{"formula": "TiSiC2", "sg": "P63mc", "xc": "DFT-PBEsol", "wavenumber of the lowest-lying optical phonon at the Brillouin zone centre (negative if imaginary) [cm-1]": 102.8}